Relaxed structures from a DFT study of these cases:
- an O vacancy with added 2 H near the interface of Al2O3 on Al0.25Ga0.75N(0001)
- an O vacancy near the interface of Al2O3 on Al0.25Ga0.75N(0001)

They can include metastable forms and reference structures, such as a clean host or a free molecule. Learned potentials proposed many of the starting structures, and made any amorphous part.

A periodic cell (Al71Ga56H6N75O78, charge +2), relaxed in r2SCAN:
286
Lattice="11.4785 0 0 -0.4415 11.47 0 -0.3357 -0.4538 23.5157" pbc="T T T"
N 3.487 0.884 0.019
N 5.57 3.179 0.035
N 2.519 4.001 0.127
N 10.94 4.795 0.124
N 7.832 5.496 0.061
N 0.796 10.09 0.059
N 0.349 1.681 0.201
N 8.713 2.398 0.153
N 4.703 6.293 0.199
N 6.909 8.591 0.18
N 6.529 0.162 0.318
N 1.725 7.08 0.28
N 10.031 7.843 0.326
N 3.938 9.326 0.251
N 9.106 10.92 0.334
Al 5.17 1.458 0.732
Ga 2.174 2.178 0.73
Ga 7.341 3.72 0.692
Ga 10.467 3.002 0.756
Ga 4.314 4.464 0.769
Ga 1.212 5.254 0.815
Ga 9.559 6 0.815
Ga 6.531 6.763 0.784
Ga 2.557 10.622 0.767
Ga 10.95 11.337 0.811
Al 8.275 0.718 0.887
Al 3.476 7.571 0.85
Ga 0.346 8.351 0.855
Ga 8.657 9.09 0.905
Al 5.657 9.835 0.862
N 5.167 1.388 2.677
N 2.149 2.163 2.704
N 10.509 2.964 2.709
N 7.392 3.722 2.692
N 4.311 4.486 2.729
N 6.516 6.794 2.74
N 3.392 7.555 2.738
N 5.654 9.886 2.749
N 2.548 10.662 2.726
N 8.234 0.677 2.766
N 1.233 5.299 2.765
N 9.604 6.009 2.768
N 0.387 8.301 2.796
N 8.717 9.085 2.821
N 10.944 11.365 2.755
Al 6.497 0.175 3.344
Al 3.439 0.925 3.338
Ga 5.633 3.187 3.321
Ga 2.543 3.97 3.343
Ga 0.361 1.692 3.353
Ga 8.73 2.469 3.354
Ga 10.944 4.741 3.379
Ga 7.825 5.497 3.36
Ga 4.747 6.278 3.354
Al 1.677 7.04 3.377
Ga 10.062 7.801 3.385
Ga 6.945 8.575 3.409
Ga 3.866 9.358 3.352
Ga 0.804 10.108 3.398
Ga 9.158 10.885 3.394
N 6.52 0.162 5.25
N 3.407 0.884 5.259
N 0.315 1.713 5.316
N 8.785 2.465 5.32
N 5.645 3.201 5.287
N 2.545 3.968 5.302
N 10.928 4.698 5.344
N 7.812 5.535 5.32
N 4.796 6.305 5.318
N 1.666 7.027 5.28
N 10.034 7.829 5.343
N 3.845 9.377 5.311
N 0.829 10.116 5.349
N 6.989 8.553 5.367
N 9.172 10.827 5.354
Ga 8.284 0.668 5.92
Ga 5.177 1.413 5.899
Ga 2.102 2.181 5.936
Al 10.508 2.95 5.94
Ga 7.418 3.722 5.91
Ga 4.321 4.496 5.885
Ga 1.223 5.246 5.943
Ga 9.608 6.014 5.918
Al 6.533 6.797 5.907
Ga 3.43 7.572 5.913
Ga 0.348 8.317 5.933
Al 8.734 9.075 5.933
Ga 5.635 9.854 5.926
Al 2.555 10.62 5.926
Ga -0.086 -0.092 5.951
N 4.281 4.482 7.839
N 6.544 6.795 7.805
N 8.755 9.082 7.844
N 2.579 10.59 7.836
N -0.048 -0.063 7.918
N 8.288 0.69 7.89
N 5.169 1.419 7.86
N 2.072 2.215 7.924
N 10.51 2.899 7.859
N 7.449 3.686 7.875
N 1.258 5.215 7.932
N 9.625 5.997 7.875
N 3.438 7.61 7.877
N 0.354 8.303 7.893
N 5.596 9.852 7.898
Al 8.764 2.433 8.444
Ga 5.638 3.21 8.414
Ga 4.766 6.29 8.397
Ga 6.511 0.174 8.51
Ga 3.402 0.906 8.505
Al 0.343 1.681 8.52
Al 2.579 3.958 8.466
Ga 10.922 4.709 8.502
Ga 7.846 5.508 8.452
Ga 1.687 7.039 8.499
Ga 10.068 7.778 8.495
Ga 6.972 8.592 8.453
Al 3.86 9.358 8.483
Ga 0.818 10.083 8.524
Ga 9.205 10.876 8.48
N 8.801 2.446 10.333
N 4.787 6.271 10.327
N 5.624 3.23 10.361
N 2.666 3.973 10.388
N 7.815 5.516 10.426
N 6.96 8.65 10.433
N 3.862 9.383 10.401
N 9.232 10.875 10.435
N 6.471 0.172 10.506
N 3.372 0.872 10.494
N 0.319 1.681 10.474
N 10.895 4.694 10.507
N 1.703 7.018 10.488
N 10.074 7.742 10.462
N 0.864 10.035 10.503
Ga 7.425 3.679 10.867
Al 4.412 4.536 10.922
Ga 1.258 5.195 10.903
Ga 5.12 1.49 11.027
Ga 2.093 2.224 11.046
Al 10.478 2.917 11.027
Ga 6.511 6.83 10.967
Ga 3.498 7.558 10.988
Ga 8.784 9.104 10.974
Al 5.606 9.867 10.989
Ga -0.036 -0.168 11.138
Ga 8.304 0.67 11.054
Ga 9.541 5.996 11.148
Ga 0.356 8.25 11.124
Al 2.562 10.584 11.127
H 8.392 0.703 12.591
H 6.54 7.178 12.625
O 7.38 3.316 12.713
O 4.838 4.728 12.67
O 5.366 9.729 12.745
O 1.282 5.036 12.764
O 3.882 7.295 12.81
O 9.133 9.017 12.815
O 4.706 2.047 12.876
O 10.429 2.977 12.862
O 2.65 10.764 12.942
O 1.851 2.448 12.97
O 8.896 6.125 13.019
O -0.175 10.813 12.96
O 0.239 7.914 13.066
Al 5.754 3.358 13.506
Al 8.396 7.706 13.648
Al 8.8 2.806 13.694
Al 0.519 3.597 13.665
Al 5.216 8.176 13.711
Al 3.821 5.727 13.8
Al 0.814 6.405 13.816
Al 4.213 10.613 13.825
Al 10.71 9.331 13.894
Al 3.288 2.282 13.989
Al 1.625 -0.194 14.185
O -0.413 5.303 14.53
O 8.649 1.28 14.63
H 6.01 5.983 14.699
O 2.364 6.246 14.725
O 6.996 8.415 14.669
O 5.513 0.323 14.79
O 3.957 3.839 14.776
Al 9.289 5.639 14.817
O 5.184 6.534 14.781
O 4.266 9.173 14.899
O 3.054 0.829 15.014
O 0.414 0.866 15.029
O 8.911 3.914 15.017
O 9.611 7.55 15.013
O 6.521 2.907 15.068
O 0.776 9.75 15.108
O 9.506 10.211 15.068
Al 10.16 0.477 15.249
Al 6.997 1.059 15.4
O 0.877 3.395 15.401
O 7.416 5.82 15.529
Al 8.054 9.556 15.797
Al 7.413 4.066 16.197
Al 6.677 7.31 16.185
Al 4.476 0.783 16.332
Al -0.141 4.735 16.312
O 7.234 10.963 16.361
Al 0.551 1.953 16.549
Al 2.242 6.412 16.487
Al 4.27 3.955 16.566
Al 4.003 9.033 16.623
O 10.304 1.285 16.774
O 9.668 5.643 16.755
O 0.584 6.242 16.808
O 2.463 8.149 16.752
Al 0.978 9.219 16.774
Al 9.761 7.436 16.922
O 6.142 1.32 16.998
O 8.051 8.194 16.954
O 3.816 2.332 17.078
O 5.87 4.442 17.222
O 5.304 7.888 17.187
O 3.184 5.178 17.299
O 10.798 8.846 17.273
O 3.925 10.687 17.262
O -0.227 3.419 17.53
O 8.44 3.672 17.648
Al 7.15 0.266 17.902
Al 9.585 2.374 17.944
O 1.514 1.341 17.967
O 1.555 9.857 18.369
Al 9.05 5.221 18.546
O 8.469 1.087 18.619
Al 3.264 2.26 18.782
O 9.731 7.096 18.79
Al 5.049 7.574 18.966
Al 10.275 9.257 18.963
Al 1.512 -0.041 19.115
Al 5.859 4.542 19.07
O 5.879 10.697 19.059
O 2.082 3.603 19.186
O 3.727 8.744 19.172
O 8.664 10.023 19.182
Al 4.062 10.594 19.22
O -0.645 10.96 19.182
Al 0.254 3.376 19.335
Al 2.894 5.231 19.267
O 4.62 5.916 19.294
O 1.658 6.576 19.308
O 3.392 0.556 19.445
O 10.527 2.076 19.468
O 4.763 3.185 19.516
O 10.625 4.85 19.453
O 7.507 5.127 19.549
Al 1.92 8.386 19.501
Al 9.822 0.404 19.57
Al -0.207 6.576 19.683
Al 7.095 9.618 19.729
O 6.499 8.017 19.769
O 0.094 8.434 19.922
O 1.573 -0.328 21.018
O 6.698 1.998 21.205
O 0.527 3.541 21.208
O 3.012 5.051 21.171
O 3.957 10.526 21.164
O 9.266 0.526 21.286
O 2.037 8.595 21.313
O 3.386 2.211 21.433
Al 5.208 2.845 21.43
O 5.771 4.681 21.394
O 10.79 6.285 21.438
O 8.918 3.771 21.463
Al 7.573 5.047 21.518
O 7.218 9.677 21.491
Al 3.168 0.388 21.567
O 8.004 6.845 21.587
O 4.803 7.565 21.556
O 10.008 9.2 21.609
Al 0.461 9.529 21.632
Al 10.574 4.463 21.739
Al 8.311 2.041 21.776
Al 2.217 3.559 21.767
Al 6.612 7.992 21.758
Al 4.448 5.815 21.852
Al 3.65 8.925 21.911
Al 9.613 7.461 22.019
Al 8.732 10.396 22.035
H 0.009 1.203 22.695
H 6.227 -0.306 22.808
H 1.356 6.643 22.774

A periodic cell (Al71Ga56H6N75O78, charge +1, net moment 1 μB), relaxed in r2SCAN:
286
Lattice="11.4785 0 0 -0.4415 11.47 0 -0.3357 -0.4538 23.5157" pbc="T T T"
N 3.489 0.89 0.021
N 5.574 3.184 0.032
N 2.524 4.006 0.135
N 10.945 4.799 0.135
N 7.838 5.498 0.063
N 0.798 10.095 0.071
N 0.352 1.687 0.204
N 8.717 2.4 0.157
N 4.707 6.295 0.208
N 6.911 8.593 0.187
N 6.532 0.166 0.32
N 1.73 7.085 0.283
N 10.036 7.847 0.327
N 3.94 9.329 0.259
N 9.111 10.922 0.344
Al 5.172 1.462 0.737
Ga 2.176 2.182 0.739
Ga 7.346 3.723 0.702
Ga 10.47 3.005 0.766
Ga 4.319 4.467 0.781
Ga 1.218 5.26 0.827
Ga 9.563 6.005 0.826
Ga 6.535 6.765 0.795
Ga 2.561 10.629 0.777
Ga 10.954 11.345 0.824
Al 8.277 0.721 0.894
Al 3.479 7.575 0.86
Ga 0.35 8.355 0.865
Ga 8.66 9.092 0.914
Al 5.659 9.839 0.87
N 5.169 1.397 2.677
N 2.151 2.171 2.708
N 10.51 2.972 2.713
N 7.393 3.731 2.694
N 4.314 4.493 2.734
N 6.518 6.801 2.745
N 3.394 7.561 2.743
N 2.55 10.671 2.732
N 8.234 0.685 2.769
N 1.236 5.308 2.772
N 9.605 6.018 2.774
N 0.388 8.308 2.803
N 8.718 9.092 2.826
N 5.656 9.894 2.753
N 10.944 11.374 2.762
Al 3.442 0.935 3.346
Ga 5.635 3.196 3.333
Al 6.498 0.185 3.35
Ga 0.362 1.702 3.364
Ga 8.73 2.478 3.364
Ga 2.546 3.978 3.354
Ga 10.945 4.749 3.39
Ga 7.826 5.505 3.373
Ga 4.749 6.286 3.366
Al 1.68 7.048 3.387
Ga 10.063 7.81 3.397
Ga 6.946 8.582 3.419
Ga 3.867 9.366 3.361
Ga 0.805 10.117 3.406
Ga 9.158 10.893 3.404
N 6.52 0.176 5.253
N 3.408 0.897 5.263
N 0.314 1.725 5.321
N 8.783 2.478 5.323
N 5.646 3.214 5.292
N 2.549 3.979 5.306
N 7.809 5.547 5.328
N 4.798 6.317 5.326
N 1.668 7.039 5.285
N 3.844 9.388 5.315
N 10.928 4.708 5.35
N 10.032 7.841 5.351
N 6.989 8.563 5.372
N 0.828 10.128 5.353
N 9.169 10.838 5.359
Ga 8.283 0.683 5.931
Ga 5.178 1.429 5.911
Ga 2.101 2.194 5.946
Al 10.505 2.96 5.95
Ga 7.416 3.734 5.925
Ga 4.323 4.508 5.9
Ga 9.607 6.025 5.928
Al 6.531 6.81 5.923
Ga 3.432 7.582 5.928
Ga 0.349 8.328 5.941
Al 8.73 9.087 5.945
Ga 5.636 9.868 5.931
Al 2.554 10.633 5.93
Ga 11.39 -0.079 5.961
Ga 1.226 5.256 5.953
N 6.54 6.814 7.822
N 2.575 10.605 7.834
N -0.053 -0.046 7.924
N 8.286 0.712 7.896
N 5.168 1.443 7.869
N 2.067 2.231 7.931
N 10.502 2.907 7.864
N 7.444 3.702 7.887
N 4.28 4.499 7.85
N 1.262 5.226 7.937
N 9.623 6.01 7.879
N 3.443 7.625 7.891
N 0.353 8.315 7.895
N 8.746 9.1 7.854
N 5.595 9.874 7.893
Ga 5.635 3.234 8.442
Ga 4.767 6.3 8.424
Ga 6.51 0.192 8.514
Ga 3.4 0.922 8.507
Al 0.338 1.696 8.533
Al 8.757 2.452 8.463
Al 2.582 3.97 8.481
Ga 10.922 4.718 8.503
Ga 7.845 5.523 8.469
Ga 1.686 7.051 8.507
Ga 10.064 7.793 8.5
Ga 6.961 8.616 8.471
Al 3.862 9.382 8.48
Ga 0.812 10.098 8.527
Ga 9.199 10.896 8.492
N 8.789 2.472 10.356
N 5.615 3.263 10.393
N 2.674 3.981 10.402
N 7.818 5.535 10.438
N 4.792 6.285 10.364
N 3.864 9.42 10.389
N 9.22 10.898 10.448
N 6.475 0.199 10.497
N 3.375 0.885 10.487
N 0.313 1.693 10.49
N 10.894 4.697 10.494
N 1.708 7.029 10.5
N 10.067 7.759 10.462
N 6.936 8.689 10.455
N 0.851 10.048 10.502
Ga 7.415 3.706 10.916
Ga 1.254 5.198 10.892
Ga 5.126 1.505 11.02
Al 10.472 2.933 11.04
Al 4.401 4.559 10.982
Ga 6.525 6.859 10.981
Ga 3.503 7.603 10.961
Ga 8.774 9.123 10.97
Al 5.586 9.919 11.026
Ga 8.294 0.694 11.065
Ga 2.095 2.228 11.051
Ga 9.557 6.002 11.144
Ga 0.351 8.258 11.128
Al 2.549 10.601 11.105
Ga -0.047 -0.161 11.153
H 8.349 0.747 12.605
H 6.681 7.191 12.635
O 1.225 4.992 12.74
O 7.343 3.359 12.767
O 4.799 4.765 12.759
O 3.946 7.464 12.783
O 9.117 9.006 12.811
O 5.303 9.893 12.786
O 4.733 1.991 12.873
O 10.426 2.978 12.883
O 2.575 10.775 12.907
O 1.877 2.408 12.997
O 8.925 6.108 13.033
O -0.228 10.785 12.982
O 0.233 7.89 13.071
Al 5.697 3.335 13.609
Al 8.324 7.699 13.595
Al 8.784 2.817 13.72
Al 0.548 3.552 13.657
Al 3.975 5.992 13.798
Al 0.859 6.383 13.777
Al 5.164 8.379 13.793
Al 10.666 9.279 13.901
Al 4.109 10.809 13.878
Al 3.319 2.187 13.995
Al 1.164 11.193 14.162
O -0.348 5.334 14.576
O 6.972 8.517 14.631
O 8.712 1.28 14.656
H 6.759 5.676 14.695
O 2.421 6.213 14.68
O 4.131 3.583 14.84
Al 9.392 5.668 14.769
O 5.177 6.784 14.84
O 5.581 0.384 14.851
O 4.173 9.35 14.943
O 3.158 0.671 14.971
O 8.961 3.951 15.033
O 9.553 7.559 15
O 0.476 0.819 15.065
O 6.652 2.882 15.1
O 0.744 9.684 15.104
O 9.498 10.19 15.09
Al 10.207 0.447 15.255
O 0.878 3.36 15.404
O 7.377 5.811 15.438
Al 7.076 1.056 15.45
Al 8.028 9.539 15.794
Al 6.465 7.341 16.057
Al 7.494 3.988 16.25
Al -0.115 4.708 16.321
Al 4.558 0.777 16.387
O 7.266 10.962 16.409
Al 2.293 6.366 16.457
Al 0.577 1.927 16.565
Al 4.337 3.884 16.594
O 9.63 5.664 16.743
O 2.448 8.116 16.748
Al 3.945 9.079 16.651
O 10.339 1.256 16.787
Al 0.939 9.154 16.766
O 0.657 6.156 16.866
Al 9.639 7.446 16.931
O 7.929 8.125 16.907
O 6.209 1.343 17.059
O 3.837 2.278 17.131
O 5.942 4.423 17.234
O 5.248 7.96 17.218
O 3.248 5.136 17.275
O 10.75 8.806 17.273
O 3.951 10.713 17.341
O -0.211 3.396 17.542
O 8.502 3.652 17.688
Al 7.193 0.261 17.95
O 1.532 1.328 17.989
Al 9.646 2.353 17.967
O 1.533 9.828 18.346
Al 9.064 5.226 18.57
O 8.515 1.088 18.652
Al 3.269 2.245 18.821
O 9.701 7.079 18.801
Al 5.041 7.593 18.974
Al 10.279 9.243 18.969
Al 1.524 -0.066 19.116
Al 5.876 4.551 19.093
O 5.908 10.708 19.109
O 2.097 3.603 19.186
O 3.718 8.759 19.218
O 8.669 10.003 19.174
O -0.635 10.938 19.19
Al 0.279 3.38 19.349
Al 2.916 5.225 19.264
O 4.634 5.924 19.282
O 1.681 6.567 19.331
Al 4.093 10.601 19.266
O 10.645 4.847 19.443
O 3.392 0.541 19.488
O 10.58 2.059 19.496
O 4.771 3.195 19.524
Al 1.919 8.377 19.51
Al 9.854 0.397 19.598
O 7.526 5.117 19.566
Al -0.197 6.566 19.674
Al 7.111 9.6 19.743
O 6.493 8.011 19.786
O 0.094 8.41 19.912
O 1.574 -0.337 21.025
O 6.708 2.007 21.204
O 0.543 3.557 21.217
O 3.034 5.045 21.173
O 3.972 10.528 21.196
O 9.278 0.52 21.301
O 2.029 8.597 21.325
O 3.389 2.216 21.432
Al 5.217 2.851 21.446
O 5.782 4.689 21.393
O 10.791 6.279 21.433
O 8.935 3.768 21.468
Al 7.586 5.047 21.532
O 7.239 9.666 21.502
Al 3.168 0.389 21.574
O 8.01 6.846 21.594
O 4.802 7.564 21.567
O 10.021 9.2 21.609
Al 0.465 9.532 21.653
Al 8.32 2.041 21.784
Al 2.229 3.566 21.781
Al 10.585 4.465 21.759
Al 6.614 7.988 21.771
Al 4.455 5.816 21.867
Al 3.647 8.922 21.921
Al 9.62 7.459 22.021
Al 8.744 10.392 22.052
H 0.011 1.207 22.698
H 6.226 -0.305 22.81
H 1.359 6.648 22.777

A periodic cell (Al71Ga56H6N75O78, charge +1, net moment 1 μB), relaxed in r2SCAN:
286
Lattice="11.4785 0 0 -0.4415 11.47 0 -0.3357 -0.4538 23.5157" pbc="T T T"
N 3.49 0.885 0.025
N 5.572 3.181 0.037
N 2.52 4.002 0.133
N 10.942 4.798 0.129
N 7.834 5.498 0.064
N 0.797 10.092 0.064
N 0.351 1.683 0.204
N 8.715 2.4 0.158
N 4.705 6.296 0.203
N 6.911 8.594 0.186
N 6.531 0.165 0.323
N 1.729 7.083 0.283
N 10.033 7.846 0.331
N 3.942 9.329 0.258
N 9.107 10.923 0.339
Al 5.172 1.46 0.741
Ga 2.175 2.179 0.739
Ga 7.343 3.723 0.702
Ga 10.47 3.004 0.763
Ga 4.316 4.466 0.777
Ga 1.214 5.257 0.823
Ga 9.561 6.003 0.824
Ga 6.533 6.765 0.792
Ga 2.559 10.624 0.776
Ga 10.952 11.341 0.819
Al 8.277 0.721 0.895
Al 3.479 7.573 0.858
Ga 0.348 8.353 0.863
Ga 8.659 9.093 0.914
Al 5.66 9.838 0.871
N 5.17 1.39 2.682
N 2.153 2.164 2.709
N 10.512 2.966 2.713
N 7.394 3.725 2.696
N 4.314 4.488 2.733
N 6.519 6.797 2.745
N 3.395 7.557 2.743
N 2.551 10.664 2.732
N 8.236 0.68 2.771
N 1.236 5.302 2.77
N 9.606 6.012 2.773
N 0.39 8.303 2.802
N 8.719 9.087 2.827
N 5.658 9.889 2.755
N 10.946 11.367 2.76
Al 3.443 0.927 3.347
Ga 5.636 3.19 3.333
Al 6.5 0.177 3.354
Ga 0.364 1.695 3.363
Ga 8.732 2.472 3.364
Ga 2.547 3.972 3.352
Ga 10.946 4.743 3.389
Ga 7.828 5.5 3.371
Ga 4.75 6.28 3.365
Al 1.68 7.043 3.386
Ga 10.065 7.804 3.396
Ga 6.948 8.577 3.42
Ga 3.869 9.36 3.363
Ga 0.807 10.111 3.408
Ga 9.161 10.887 3.405
N 6.524 0.163 5.257
N 3.412 0.885 5.266
N 0.319 1.715 5.322
N 8.788 2.467 5.325
N 5.65 3.203 5.295
N 2.551 3.97 5.307
N 10.932 4.7 5.35
N 7.815 5.537 5.328
N 4.801 6.307 5.326
N 1.67 7.03 5.285
N 3.848 9.379 5.318
N 10.037 7.831 5.351
N 6.992 8.554 5.375
N 0.833 10.119 5.356
N 9.175 10.828 5.361
Ga 8.288 0.671 5.932
Ga 5.181 1.415 5.912
Ga 2.107 2.184 5.948
Al 10.511 2.952 5.949
Ga 7.422 3.724 5.923
Ga 4.325 4.498 5.899
Ga 9.613 6.016 5.931
Al 6.536 6.799 5.92
Ga 3.433 7.574 5.927
Ga 0.353 8.319 5.946
Al 8.737 9.076 5.944
Ga 5.639 9.856 5.94
Al 2.559 10.622 5.937
Ga -0.083 -0.089 5.964
Ga 1.229 5.247 5.954
N 6.547 6.797 7.816
N 2.584 10.591 7.845
N -0.044 -0.06 7.928
N 8.291 0.693 7.9
N 5.174 1.422 7.872
N 2.076 2.218 7.934
N 10.512 2.898 7.864
N 7.454 3.688 7.887
N 4.286 4.484 7.851
N 1.266 5.216 7.938
N 9.631 5.998 7.886
N 3.443 7.613 7.888
N 0.359 8.305 7.903
N 8.758 9.085 7.852
N 5.6 9.854 7.909
Ga 5.643 3.212 8.431
Ga 4.77 6.292 8.412
Ga 6.516 0.176 8.525
Ga 3.406 0.907 8.519
Al 0.346 1.685 8.532
Al 8.769 2.433 8.455
Al 2.583 3.96 8.482
Ga 10.931 4.708 8.515
Ga 7.852 5.512 8.469
Ga 1.69 7.039 8.514
Ga 10.072 7.78 8.511
Ga 6.977 8.594 8.466
Al 3.863 9.36 8.497
Ga 0.823 10.085 8.539
Ga 9.209 10.878 8.494
N 8.807 2.446 10.345
N 4.792 6.273 10.344
N 5.631 3.232 10.38
N 2.676 3.974 10.404
N 7.822 5.52 10.444
N 6.964 8.653 10.447
N 3.867 9.385 10.415
N 9.237 10.875 10.448
N 6.479 0.173 10.522
N 3.378 0.871 10.508
N 0.322 1.684 10.484
N 10.903 4.689 10.518
N 1.706 7.017 10.503
N 10.076 7.745 10.478
N 0.871 10.038 10.518
Ga 7.435 3.682 10.88
Al 4.418 4.539 10.94
Ga 1.262 5.194 10.919
Ga 5.125 1.489 11.043
Al 10.483 2.919 11.039
Ga 6.516 6.833 10.978
Ga 3.498 7.558 11.003
Ga 8.789 9.105 10.988
Al 5.61 9.869 10.999
Ga -0.03 -0.164 11.15
Ga 8.312 0.671 11.065
Ga 2.096 2.224 11.057
Ga 0.359 8.25 11.141
Al 2.566 10.586 11.142
Ga 9.552 5.995 11.173
H 8.404 0.713 12.602
H 6.517 7.193 12.641
O 7.39 3.313 12.729
O 4.848 4.733 12.691
O 1.289 5.034 12.787
O 3.875 7.292 12.829
O 9.135 9.025 12.836
O 5.372 9.726 12.758
O 4.71 2.053 12.899
O 10.434 2.975 12.88
O 1.851 2.443 12.989
O -0.173 10.822 12.98
O 2.654 10.77 12.962
O 8.868 6.126 13.056
O 0.237 7.925 13.096
Al 5.766 3.361 13.512
Al 8.809 2.809 13.708
Al 0.526 3.592 13.677
Al 8.396 7.715 13.667
Al 5.217 8.169 13.715
Al 3.811 5.722 13.817
Al 0.809 6.409 13.828
Al 4.219 10.609 13.833
Al 10.714 9.342 13.905
Al 3.291 2.292 14.003
Al 1.629 -0.182 14.197
O -0.419 5.317 14.555
O 8.647 1.285 14.65
H 5.998 5.978 14.708
O 2.356 6.252 14.748
O 6.995 8.418 14.689
O 5.511 0.319 14.805
O 3.939 3.855 14.797
Al 9.278 5.645 14.836
O 5.181 6.535 14.801
O 4.268 9.17 14.909
O 3.052 0.844 15.036
O 0.413 0.874 15.046
O 8.91 3.915 15.037
O 9.6 7.555 15.041
O 6.513 2.911 15.084
O 0.781 9.767 15.13
O 9.508 10.214 15.089
Al 10.16 0.48 15.262
Al 6.993 1.063 15.411
O 0.871 3.4 15.419
O 7.413 5.819 15.562
Al 8.053 9.556 15.812
Al 7.408 4.067 16.214
Al 6.671 7.312 16.198
Al 4.471 0.786 16.341
Al -0.147 4.738 16.326
O 7.231 10.965 16.374
Al 2.236 6.413 16.506
Al 0.549 1.956 16.562
Al 4.266 3.96 16.581
Al 3.999 9.033 16.629
O 10.303 1.281 16.792
O 9.665 5.648 16.78
O 2.458 8.151 16.772
Al 0.977 9.227 16.789
O 0.586 6.229 16.854
Al 9.751 7.442 16.939
O 6.138 1.321 17.011
O 8.042 8.2 16.977
O 3.815 2.336 17.096
O 5.866 4.438 17.243
O 5.298 7.891 17.201
O 3.186 5.184 17.32
O 10.799 8.846 17.29
O 3.923 10.688 17.273
O -0.236 3.418 17.544
O 8.436 3.671 17.666
Al 7.148 0.268 17.912
O 1.508 1.346 17.985
Al 9.583 2.376 17.955
O 1.557 9.863 18.384
O 8.466 1.089 18.631
Al 9.048 5.223 18.558
Al 3.265 2.265 18.798
O 9.729 7.106 18.81
Al 5.048 7.576 18.977
Al 10.273 9.254 18.98
Al 1.51 -0.037 19.129
Al 5.859 4.543 19.087
O 5.878 10.699 19.069
O 2.081 3.607 19.196
O 3.728 8.746 19.188
O 8.662 10.027 19.191
Al 4.061 10.596 19.227
O -0.646 10.959 19.197
Al 0.252 3.377 19.344
Al 2.895 5.234 19.278
O 4.621 5.919 19.311
O 1.663 6.58 19.329
O 3.393 0.559 19.454
O 10.525 2.077 19.482
O 4.762 3.187 19.532
O 10.624 4.853 19.465
Al 1.922 8.389 19.513
Al 9.82 0.404 19.577
O 7.507 5.132 19.562
Al -0.203 6.578 19.69
Al 7.094 9.62 19.735
O 6.5 8.018 19.777
O 0.099 8.437 19.934
O 1.574 -0.324 21.028
O 6.7 2.001 21.209
O 0.527 3.542 21.215
O 3.014 5.05 21.181
O 3.959 10.53 21.172
O 9.264 0.527 21.293
O 2.04 8.601 21.324
O 3.383 2.212 21.44
Al 5.209 2.846 21.445
O 5.774 4.683 21.401
O 10.793 6.288 21.446
O 8.919 3.773 21.469
Al 7.575 5.05 21.53
O 7.218 9.68 21.497
Al 3.169 0.39 21.578
O 8.006 6.849 21.594
O 4.805 7.569 21.562
O 10.006 9.203 21.611
Al 0.463 9.532 21.641
Al 10.574 4.466 21.747
Al 8.313 2.043 21.784
Al 2.216 3.56 21.776
Al 6.614 7.995 21.768
Al 4.449 5.817 21.859
Al 3.653 8.929 21.921
Al 9.615 7.464 22.026
Al 8.732 10.398 22.043
H 0.012 1.205 22.698
H 6.228 -0.304 22.813
H 1.358 6.646 22.778
